DFT results

- wurtzite AlN with substitutional Ca on 12.5% of cations, charge-compensated by N vacancies on 4.17% of the N sublattice, zero external stress, random alloy modelled by one Al<sub>42</sub>Ca<sub>6</sub>N<sub>46</sub> SQS: DFT-LDA c-axis longitudinal acoustic velocity with piezoelectric stiffening 9.60 km s⁻¹
- GaN (wurtzite), Lu content 16.7% of cation sites, zero external stress, random alloy modelled by one Ga<sub>40</sub>Lu<sub>8</sub>N<sub>48</sub> SQS: r2SCAN meta-GGA (remark: not checked against measurements) c-axis longitudinal acoustic velocity with piezoelectric stiffening 6.67 km s⁻¹
- Mg/Ti co-substituted wurtzite Al<sub>0.67</sub>Sc<sub>0.33</sub>N with cation-site fractions of 8.33% Mg and 8.33% Ti, zero external stress, random alloy modelled by one Al<sub>24</sub>Sc<sub>16</sub>Ti<sub>4</sub>Mg<sub>4</sub>N<sub>48</sub> SQS: r2SCAN meta-GGA c-axis longitudinal acoustic velocity with piezoelectric stiffening 8.11 km s⁻¹
- Be/Hf co-substituted wurtzite GaN with cation-site fractions of 25% Be and 25% Hf, zero external stress, random alloy modelled by one Ga<sub>24</sub>Be<sub>12</sub>Hf<sub>12</sub>N<sub>48</sub> SQS: r²SCAN+rVV10 (remark: not checked against measurements) c-axis longitudinal acoustic velocity with piezoelectric stiffening 6.25 km s⁻¹
- ZnO (wurtzite), Be content 25% of cation sites, (0001) film, biaxial strain ε = +1%, one quasi-random cation arrangement in a Zn<sub>36</sub>Be<sub>12</sub>O<sub>48</sub> cell: DFT-LDA (remark: not checked against measurements) c-axis longitudinal acoustic velocity with piezoelectric stiffening 6.99 km s⁻¹
- wurtzite AlN with Zn on 4.17% of the cation sites and V on 2.08% of the cation sites, stress-free, one quasi-random Al45Zn2VN48 cell: r2SCAN meta-GGA c-axis longitudinal acoustic velocity with piezoelectric stiffening 10.72 km s⁻¹
- Al<sub>0.75</sub>Sc<sub>0.25</sub>N (wurtzite), Ga content 16.7% of cation sites, (0001) film, biaxial strain ε = +2%, one quasi-random cation arrangement in an Al<sub>28</sub>Sc<sub>12</sub>Ga<sub>8</sub>N<sub>48</sub> cell: DFT (PBEsol) (remark: not checked against measurements) c-axis longitudinal acoustic velocity with piezoelectric stiffening 8.18 km s⁻¹
- wurtzite-phase AlN in which 12.5% of the cations are replaced by magnesium and 12.5% by hafnium, with every second basal cation layer left undoped, fully relaxed Al<sub>36</sub>Mg<sub>6</sub>Hf<sub>6</sub>N<sub>48</sub> supercell: r2SCAN meta-GGA c-axis longitudinal acoustic velocity with piezoelectric stiffening 8.53 km s⁻¹
- wurtzite AlN with Ca on 16.7% of the cation sites and Sn on 16.7% of the cation sites, stress-free, one quasi-random Al32Ca8Sn8N48 cell: r2SCAN meta-GGA c-axis longitudinal acoustic velocity with piezoelectric stiffening 8.42 km s⁻¹
- GaN (wurtzite), Sc content 8.33% of cation sites, (0001) film, biaxial strain ε = 0%, one quasi-random cation arrangement in a Ga<sub>44</sub>Sc<sub>4</sub>N<sub>48</sub> cell: r²SCAN+rVV10 (remark: not checked against measurements) c-axis longitudinal acoustic velocity with piezoelectric stiffening 7.86 km s⁻¹
- wurtzite AlN alloyed with Zn at 4.17% of the metal sites and O at 4.17% of the non-metal sites, zero external stress, random alloy modelled by one Al<sub>46</sub>Zn<sub>2</sub>N<sub>46</sub>O<sub>2</sub> SQS: r2SCAN meta-GGA c-axis longitudinal acoustic velocity with piezoelectric stiffening 10.90 km s⁻¹
- AlN (wurtzite), Sc content 25% of cation sites, (0001) film, biaxial strain ε = +2%, one quasi-random cation arrangement in an Al<sub>36</sub>Sc<sub>12</sub>N<sub>48</sub> cell: r²SCAN+rVV10 (remark: not checked against measurements) c-axis longitudinal acoustic velocity with piezoelectric stiffening 9.02 km s⁻¹
- Mg/Hf co-substituted wurtzite AlN with cation-site fractions of 8.33% Mg and 8.33% Hf, (0001) film, biaxial strain ε = -3%, one quasi-random cation arrangement in an Al<sub>40</sub>Mg<sub>4</sub>Hf<sub>4</sub>N<sub>48</sub> cell: r²SCAN+rVV10 (remark: not checked against measurements) c-axis longitudinal acoustic velocity with piezoelectric stiffening 9.78 km s⁻¹
- GaN (wurtzite), Y content 33.3% of cation sites, (0001) film, biaxial strain ε = +1%, one quasi-random cation arrangement in a Ga<sub>32</sub>Y<sub>16</sub>N<sub>48</sub> cell: r2SCAN meta-GGA (remark: not checked against measurements) c-axis longitudinal acoustic velocity with piezoelectric stiffening 6.48 km s⁻¹
- wurtzite GaN with Ca on 4.17% of the cation sites and Ti on 4.17% of the cation sites, stress-free, one quasi-random Ga44Ca2Ti2N48 cell: HSE06 hybrid DFT (remark: not checked against measurements) c-axis longitudinal acoustic velocity with piezoelectric stiffening 7.88 km s⁻¹
- AlN (wurtzite), Gd content 16.7% of cation sites, (0001) film, biaxial strain ε = -3%, one quasi-random cation arrangement in an Al<sub>40</sub>Gd<sub>8</sub>N<sub>48</sub> cell: r2SCAN meta-GGA (remark: not checked against measurements) c-axis longitudinal acoustic velocity with piezoelectric stiffening 8.83 km s⁻¹